| formula | case | method | mean distance to the nearest neighbour [Å] | height between the outermost atoms [Å] | distance from a replaced site to the nearest atom of the rest of the film [Å] |
|---|---|---|---|---|---|
| CsRbAu2Se2 | (010) film, about 11 Å thick (on the ordered crystal's own axes), with Na for the outermost Rb | DFT-PBE | 2.758 | 7.350 | 2.834 |